Simulation summary

Mg3O4Zn in P-6m2, no. 187, +0.75% biaxial strain in the (0001) plane by PBEsol on HSE06 bands + spin-orbit coupling → electron mobility at 300 K (mean over directions) 235.9 cm²/(V s), electron mobility at 300 K (in the strained plane, on average) 247.3 cm²/(V s), electron mobility at 300 K (normal to the strained plane) 213.0 cm²/(V s)
Au2InGaTe4 in P1 by HSE06+D3(BJ) (remark: doubtful: it includes the strain energy of another functional's geometry) → energy of mixing from AuGaTe2 and AuInTe2 in the P1 structure -13.95 meV/atom